{"compound": "Ca5As5P3", "space_group": "Cm", "method": "rev-vdW-DF2", "calculated bandgap [eV]": 0.91}
{"compound": "VPtGa", "space_group": "F-43m", "system": "on the lattice of NbPtGa", "method": "TPSSh", "calculated bandgap [eV]": 0.82}
{"compound": "CsCaCO₃F", "space_group": "P6̄m2", "method": "r²SCANh", "calculated bandgap [eV]": 5.82}
{"compound": "CaCu₂SiAs", "space_group": "I4mm", "system": "using the CaPd₂SiAs cell parameters", "method": "WC", "calculated bandgap [eV]": 0.00}
{"compound": "Ba₂Ag₂AsSb", "space_group": "P6̄m2", "method": "DFT-PBEsol", "calculated bandgap [eV]": 0.00}
{"compound": "CaSiPAs", "space_group": "I2₁2₁2₁", "method": "DFT-HSE06", "calculated bandgap [eV]": 1.80}
{"compound": "zincblende beryllium telluride", "system": "[110]–[001] shear strain: +2.25%", "lab value": "unstrained BeTe (zinc blende, F-43m): band gap 2.8 eV (300 K, indirect, optical reflection)", "method": "DFT-HSE06", "calculated bandgap [eV]": 2.60}
{"compound": "molybdenum monocarbide", "space_group": "Cmcm", "lab value": "MoC (NaCl type, Fm-3m): band gap 0 eV (a metal, no gap)", "method": "HSE12", "calculated bandgap [eV]": 0.00}
{"compound": "fluorite-type PtGa₂", "system": "uniaxial strain ∥ [001]: +1%", "lab value": "unstrained PtGa2 (CaF2 type, Fm-3m): band gap 0 eV (a metal, no gap)", "method": "DFT-HSE06", "calculated bandgap [eV]": 0.00}
{"compound": "Rh₄Bi₄Se₃S", "space_group": "R3", "system": "uniaxial strain ∥ [112̄0]: +1.6%", "method": "DFT-HSE06", "calculated bandgap [eV]": 0.75}
{"compound": "BaCaBeN₂", "space_group": "Cmcm", "method": "DFT-HSE06", "calculated bandgap [eV]": 1.92}
{"compound": "V₂CSi", "space_group": "Pmn2₁", "method": "PBEsol+DMFT", "calculated bandgap [eV]": 0.00}